crystal & symmetry & method & remark & formation energy from the elements [eV/atom] \\
\hline
Rh2ZnIn5 & P42/m & HSE06 & doubtful: it includes the strain energy of another functional's geometry & -0.5 \\